Calculated properties

Calculations on the zirconium-scandium pair (ZrHf–ScHf) in monoclinic hafnium oxide (P2_1/c, No. 14) (charge 0, spin 1/2, about C1 symmetry, nucleus: O with 3 Hf at 2.04 to 2.18 Å, 2.71 Å from the atom with the most spin) with r2SCAN on HSE06 geometries (remark: the sign means little, as η is near 1) yield a CQ(¹⁷O) of -1.51 MHz.